Simulation summary

Task: estimate the r²SCAN result for Cu self-diffusion along the coincidence interface of Cu(111) with N-terminated TiN(111) (lattices matched 4:3 by surface cells, in-plane rotation 30°, TiN lattice strained to fit by -2.4% and -2.4%) (remark: this method missed its lab check; an idealized interface; may depend on the cell's width).
Answer: migration barrier of the Cu self-interstitial (along [-101]) 0.45 eV and migration barrier of the Cu self-interstitial (along [1-21]) 0.45 eV